{"formula": "SrRh2Sn2", "sg": "P4/nmm", "xc": "PET-OMAD-S (machine-learned potential)", "remark": "without LO-TO splitting", "highest Γ-point phonon frequency [cm⁻¹]": 222}
{"formula": "InPS2Se2", "sg": "P1", "case": "Bi replacing S (site 1 of 2), 1 in 12", "xc": "DD-RSH-CAM", "computed width of the largest electronic gap close to EF [eV]": 1.872, "computed energy of the lowest unoccupied state relative to the highest occupied state [eV]": 1.872, "net magnetic moment of the simulation cell (spin only) [μB]": 1, "maximum spin magnetic moment on a single atom [μB]": 0.424}
{"formula": "Au5PdV2", "sg": "I4/mmm", "xc": "HSE", "density of states N(E) averaged over approximately EF ± 0.4 eV [states/eV per atom]": 0.374, "spin polarization near EF [%]": 27.64, "maximum spin magnetic moment on a single atom [μB]": 2.673}
{"formula": "Ruddlesden-Popper O4Sr2Ti", "sg": "I4/mmm", "case": "Cd replacing Sr, 1 in 10", "xc": "SevenNet-0 (machine-learned potential)", "energy of substitution [eV]": 4.36}
{"formula": "GeN4SnZn2", "sg": "Pc", "xc": "PET-OMat-S+D3(BJ) (machine-learned potential)", "ΔHf [eV atom⁻¹]": -0.22}
{"formula": "Cl6LiTiTl2 (10-10)", "sg": "R-3", "case": "6.0 Å film", "xc": "r²SCAN", "electron affinity [eV]": 4.13}
{"formula": "Ge5Si3C6", "sg": "Cm", "case": "Al substituting for Si (site 3 of 3), 1 in 9", "xc": "DFT-LDA", "remark": "doubtful: it includes the strain energy of another functional's geometry", "energy of substitution [eV]": 0.29}
{"formula": "La2Ni3 (110)", "sg": "Cmce", "case": "8.8 Å film", "xc": "PET-OMat-S (machine-learned potential)", "E_surf [J/m²]": 0.92}
{"formula": "tau-MnAl", "sg": "P4/mmm", "xc": "r²SCAN+rVV10", "density of states N(E) averaged over approximately EF ± 0.4 eV [states/eV per atom]": 0.522, "spin polarization near EF [%]": -40.11, "maximum spin magnetic moment on a single atom [μB]": 2.787, "experimental value": "MnAl (τ, P4/mmm): ordered moment 1.94 μB (for Mn)"}
{"formula": "Ag2Co3Cu2", "sg": "I4mm", "xc": "MACE-MPA-0 (machine-learned potential)", "elastic stiffness c44 [GPa]": 72.06, "Hill-averaged Poisson ratio": 0.324, "polycrystalline longitudinal sound velocity [km/s]": 4.525, "transverse wave speed cT in a polycrystalline solid [km/s]": 2.310, "θD from the mean sound velocity [K]": 324.5}
{"formula": "Sb2Se3S", "sg": "Cm", "xc": "rVV10", "average volume per atom [Å^3/atom]": 27.6}
{"formula": "ZrNbFeCo3", "sg": "R3m", "xc": "GGA-PBEsol", "density of states N(E) averaged over approximately EF ± 0.4 eV [states/eV per atom]": 1.249, "spin polarization near EF [%]": -10.77, "alloy formation enthalpy from the F-43m parent compounds ZrNbCo4 and ZrNbFe4 [meV/atom]": -6.431}
{"formula": "PtS8Se2Sn4", "sg": "P3m1", "case": "Bi replacing Se (next to 3 Pt), 1 in 6", "xc": "HSE06+D3(BJ)", "remark": "doubtful: it includes the strain energy of another functional's geometry", "energy of substitution [eV]": 1.16}
{"formula": "hexagonal BMg3N3", "case": "Ge replacing N (4-fold site), 1 in 18", "xc": "M08-HX", "net magnetic moment of the simulation cell (spin only) [μB]": 1, "maximum spin magnetic moment on a single atom [μB]": 0.436}
{"formula": "Fe3Ni (0001)", "sg": "R-3m", "case": "4.0 Å film", "xc": "HSE", "net magnetization [μB/atom]": 2.50}
{"formula": "MgScTa", "sg": "Fmm2", "xc": "DFT-LDA", "remark": "doubtful: the average over energy may be far from the value at the Fermi level itself, and can even change the other way", "density of states N(E) averaged over approximately EF ± 0.4 eV [states/eV per atom]": 0.712}
{"formula": "Ni3Ta2Zn (10-10)", "sg": "P63/mmc", "case": "8.4 Å film", "xc": "HSEsol", "remark": "doubtful: it includes the strain energy of another functional's geometry", "E_surf [J/m²]": 2.81}
{"formula": "rocksalt CeN", "xc": "optPBE-vdW", "density of states N(E) averaged over approximately EF ± 0.2 eV [states/eV per atom]": 1.504, "mean magnitude of the group velocity on the Fermi surface [10⁵ m/s]": 1.808}
{"formula": "Al2CuNi (11-20)", "sg": "R3m", "case": "5.5 Å film", "xc": "r²SCAN+rVV10", "remark": "doubtful", "density of states N(E) averaged over approximately EF ± 0.2 eV [states/eV per atom]": 0.603}
{"formula": "Ge3Sc5", "sg": "P63/mcm", "case": "Lu replacing Sc (8-fold site), 1 in 20", "xc": "WC", "density of states N(E) averaged over approximately EF ± 0.4 eV [states/eV per atom]": 0.672}
{"formula": "MgPd4ScSn2 (11-20)", "sg": "R-3m", "case": "11.4 Å film", "xc": "PET-OMat-S (machine-learned potential)", "E_surf [J/m²]": 0.91}
{"formula": "Pb3Se2Sn2Te3 (100)", "sg": "C2/m", "case": "12.8 Å film", "xc": "rSCAN", "ionization energy [eV]": 4.44}
{"formula": "Mo2NbS10Ti2", "sg": "Cm", "case": "2D sheet, 1 layer", "xc": "HSE03", "computed VBM–CBM gap [eV]": 0.00}
{"formula": "Al5Ni3Ru2 (100)", "sg": "Cmmm", "case": "6.1 Å film", "xc": "PET-OMat-S (machine-learned potential)", "E_surf [J/m²]": 1.89}